Calculated properties

compound; space group; system; experimental value; method; remark; work function φ [eV]
Ni2CuSn; Ama2; (100) surface, 6.4 Å film; -; DFT-r2SCAN; -; 4.71
NiAs-type PtSb; P63/mmc; (10-10) surface, 11.0 Å film; -; DFT-PBE; -; 4.48
Mo2Nb; -; thin (10-10)-oriented layer, ~12 Å slab cut parallel to {211} of the cubic parent structure, with W occupying the outermost Mo sites; -; DFT-PBEsol; -; 4.24
GeSb2Se4; R3m, #160; two-dimensional crystal, 2-layer; -; DFT (LDA); doubtful; 5.75
half-Heusler BiLuPt (110) surface; -; thickness t = 6.9 Å; -; DFT (LDA); -; 4.13
ordered Ta0.5Nb0.5P (010) surface; Pmm2, #25; thickness t = 5.0 Å; -; DFT-PBEsol; -; 4.60
HfZrTiN3; Imm2; (010) surface, 6.7 Å film; -; DFT-PBE; -; 2.44
C2Zr3 (0001) surface; R-3c, #167; thickness t = 5.4 Å; -; DFT (LDA); -; 4.30
tetragonal C2La (001) surface; I4/mmm, #139; thickness t = 19.6 Å; -; PBE+D3(BJ); -; 4.06
ordered W0.25Mo0.75N (11-20) surface; P-6m2, #187; thickness t = 4.3 Å; -; DFT-PBE; -; 4.17
TiReSi; -; (10-10) film, about 8 Å thick (on the ordered crystal's own axes), with W for the outermost Re; -; revPBE; -; 4.41
Mo; Im-3m; (001) surface, 9.5 Å film; work function = 4.4 eV (single crystal, (001) face); DFT-PBEsol; -; 3.88